DFT results

## near-interfacial H_i defect in an a-HfO2/a-SiO2 stack, host a-HfO2, depth from interface 1: 1.8 Å, bonded neighbors: 1 O at q = +1, 2 Hf at q = -1
hybrid DFT (HSE06) results
remark: one site in one model; shallow levels aren't counted; its depth differs with its charge
lowest-formation-energy charge state with the Fermi level at the valence band edge of amorphous HfO2: 1 e
q(EF = E_CBM), a-HfO2: -1 e